DFT results

Compound	Space group	Method	E_mix (ref. GaPOS3 and GaPOSe3, both P1) [meV/atom]
GaPOSeS2	P1, No. 1	DFT (LDA)	0.392